Computed values

NbCu₂Zn₃ (space group P4/mmm), (1 1 0) facet, 4.0 Å thin film by LDA -> workfunction 4.24 eV
NbOCl₂Br (space group C2), Te incorporated on the Br sublattice, 1-in-6 replacement by HSE06+D3(BJ) -> computed width of the largest electronic gap close to EF 1.186 eV, computed E_LUMO − E_HOMO 1.186 eV, net spin magnetisation per cell 1 μ_B, highest spin moment of any atom 0.562 μ_B
Nb4FeP (space group P4/mcc), Ta substituting for Nb, 1 in 16 by r2SCAN -> a-axis length 6.082 Å, length of lattice vector c 5.099 Å, avg. dopant–NN distance (15 neighbors) 2.994 Å, relative change in volume per atom -0.032 %
SrCaHgP₂ (space group Cmc2₁), (1 1 0) facet, 12.3 Å thin film by vdW-DF3-opt2 -> CBM depth below vacuum 2.72 eV
Fr₆H₂BrF₃ (space group Cm) by HSE06 -> computed E_gap 3.50 eV
NbW₃Mo₂ (space group P4/mmm), (1 0 1) facet, 12.0 Å thin film by HSE06 -> near-Fermi-level density of states (DOS, window half-width ≈ 0.2 eV) 0.479 states/eV per atom
Cs₂PdTe₂ (space group Immm) by HSE06 -> computed direct band gap 2.072 eV
KFeMo₂O₈ (space group P-3m1), (10-10) facet, 14.8 Å thin film by r2SCAN -> VBM depth below vacuum 5.87 eV
WAlO₄ (space group C2/m), Co incorporated on the Al sublattice, dopant: Co, 12.5% by DD-r2SCANH (remark: doubtful: the cells may differ in a second way, such as a distortion that only some of them made, so their differences needn't come from the stated change) -> computed width of the largest electronic gap close to EF 2.466 eV, computed E_LUMO − E_HOMO 2.466 eV
BaSrPtZn (space group R3m), (11-20) facet, 8.9 Å thin film by SevenNet-0 (machine-learned potential) -> surface energy 0.35 J m-2
tin sesquioxide, Bi incorporated on the Sn sublattice (6-fold site) in a sheet, 1-in-12 replacement by rev-vdW-DF2 (remark: doubtful) -> CBM depth below vacuum 5.58 eV
Cu3Sn (space group P63/mmc), Ni substituting for Cu, 1 in 18 by r2SCAN+rVV10 -> near-Fermi-level density of states (DOS, window half-width ≈ 0.4 eV) 0.288 states/eV per atom
Ba₂Sr₇ (space group P-31m), neutral H in an interstitial position, 27-atom supercell by PBEsol (remark: doubtful) -> net spin magnetisation per cell 2.931 μ_B
Y₂Cu₂Ga (space group Cmmm), (1 1 0) facet, 3.9 Å thin film by optPBE-vdW -> workfunction 3.23 eV
Ca2NCl (space group P63/mmc), (11-20) surface, 7.2 Å film by HSE06 -> surface energy 0.91 J m-2
LiCa₂TcH₆ (space group Fm-3m), Mn incorporated on the Tc sublattice, 1-in-4 replacement by AM05 -> computed width of the largest electronic gap close to EF 1.244 eV, computed E_LUMO − E_HOMO 1.244 eV